{"compound": "a-InGaZnO₄ (cooling rate 270 K/ps)", "system": "O atom (bonded to 2 In and 1 Zn; 2.50 Å from the defect) at an O vacancy holding one H (charge +1; as H on metal; the missing O was bonded to 2 In and 2 Ga; nearest metals Ga at 1.9 Å, In at 2.2 Å, Ga at 2.6 Å, In at 2.8 Å and In at 3.5 Å)", "method": "r2SCAN", "remark": "such values missed their lab check; a learned potential made the glass", "¹⁷O C_Q [MHz]": 4.49, "quadrupolar asymmetry parameter η_Q": 0.52}